Simulation summary

Mg on Ga's site next to Mn on Ga's site in wurtzite GaN [P63mc] (charge +1, spin 1, about Cs symmetry, nucleus: Mn with 4 N at 1.76 to 1.82 Å, part of the defect and with the most spin) was studied in DFT-HSE06 (remark: transition-metal guests' couplings missed their lab check; the orbital term is left out, and may be large), where its smallest-magnitude principal value of the ⁵⁵Mn hyperfine tensor equals -49.6 MHz, its ⁵⁵Mn principal hyperfine coupling constant of intermediate magnitude equals -72.5 MHz, its largest-magnitude principal value of the ⁵⁵Mn hyperfine tensor equals -95.1 MHz and its core contribution to the isotropic hyperfine coupling A_iso(⁵⁵Mn) equals -272 MHz.